Q: What does r2SCAN ΔSCF give for the O atom (of those within 4 Å) whose 1s level changes most at interstitial H (charge -1) in InGaZnO4 in the amorphous phase (remark: not checked against measurements; a learned potential made the glass; without the cell's charged background, about 0.2 eV higher per unit of positive charge; some sites aren't minima in HSE06; some sites include a lasting rearrangement of the glass; most sites probably have a lower form)?
A: The O 1s ⟨ΔE_b⟩ over 63 sites (zero at the mean O binding energy of the film without defects) is -0.31 eV, the XPS binding-energy shift of O 1s from the oxygen average in the defect-free film (lowest value among 63 sites) is -1.22 eV, the O 1s core-level shift (CLS) from the mean O 1s BE of the defect-free film, maximum across 63 sites is 0.81 eV, the mean O 1s binding-energy shift of the 3 sites coordinated by 2 Ga and 1 Zn, referenced to the mean for O in the defect-free film is -0.31 eV, the mean O 1s binding-energy shift of the 4 sites coordinated by 1 Ga and 2 Zn, referenced to the mean for O in the defect-free film is -0.43 eV and the mean O 1s binding-energy shift of the 8 sites coordinated by 2 In and 1 Ga, referenced to the mean for O in the defect-free film is -0.61 eV.

Q: What does PBEsol ΔSCF on HSE06 geometries give for an O atom (bonded to 3 Al at 1.75 to 2.10 Å; 6.9 Å into the amorphous Al2O3 from the interface) in a stack of Al2O3 layer on the (001) surface of silicon (remark: atoms' shifts narrowly missed their lab check; one small model of the interface)?
A: The oxygen 1s binding energy minus its average over the interior of the amorphous Al2O3 layer is -0.57 eV, the O 1s binding-energy shift in the initial-state approximation, referenced to the mean line inside the amorphous Al2O3 layer is -0.31 eV and the final-state contribution to the O 1s core-level shift relative to the mean line inside the amorphous Al2O3 is -0.26 eV.

Q: What does r2SCAN ΔSCF on HSE06 geometries give for an O atom (bonded to 2 Al at 1.72 to 1.93 Å and 1 In at 2.11 Å; 2.4 Å from the defect's centre; 0.9 Å into the amorphous Al2O3 from the interface) at an O vacancy (charge +2; 0.1 Å into the amorphous In3GaZn2O8 from the interface) in a stack of a-Al2O3/a-In3GaZn2O8 stack (remark: atoms' shifts narrowly missed their lab check; one small model of the interface; includes a wider rearrangement of the stack; atoms move off their sites; includes this model's interface dipole)?
A: The O 1s binding energy shift relative to the average inside the defect-free amorphous In3GaZn2O8 is 0.84 eV.

Task: estimate the HSE06 ΔSCF on r2SCAN+rVV10 geometries result for an O atom (in C5H7O2; bonded to C, and to 2 Hf of the surface) of reacted acetylacetone (enol) (split into C5H7O2 (on Hf) and H (on N)) on aminated monoclinic HfO2(001) slab with 3.8 NH2 and 3.8 OH per nm², both in bridge sites (surface concentration Γ = 0.95 nm⁻²) (remark: not checked against measurements; the surface is metastable, as it has a lower form; other products may be lower).
Answer: shift in oxygen 1s binding energy from that of oxygen bonded to carbon in acetylacetone vapor -0.58 eV